Calculated properties

crystal & symmetry & case & theory & remark & Fermi-contact hyperfine coupling a for silicon-29 [MHz] & anisotropic ²⁹Si hyperfine constant b (A∥ = a + 2b) [MHz] \\
\hline
diamond cubic Si & Fd-3m & S on Si's site, charge +1, spin 1/2, about C3v symmetry, nucleus: Si with 4 Si at 2.35 to 2.37 Å, 3.76 Å from the atom with the most spin, mean of 6 alike & PBEsol on HSE06 geometries & the isotropic part lacks core polarization & -8.53 & -0.50 \\